Ce3Pt3Sb4 (No. 220) by r²SCAN+rVV10 → magnetic moment 0.00 μB/atom
Sr2CuO2Br (R-3m) by HSE06 → magnetic moment 0.00 μB/atom
Zr3TaN2 (No. 166) by r²SCAN → magnetic moment 0.00 μB/atom
ZrMoMn (Imma) by r²SCAN → magnetic moment 0.00 μB/atom
Ti2Ga3Al (No. 119) by r²SCAN → magnetic moment 0.00 μB/atom
Cs2AgBiCl6 double perovskite by r²SCAN+rVV10 → magnetic moment 0.00 μB/atom
TiMoRe2 (Fm-3m) by r²SCAN → magnetic moment 0.00 μB/atom
Li2SrSiSe4 (No. 121) by r²SCAN → magnetic moment 0.00 μB/atom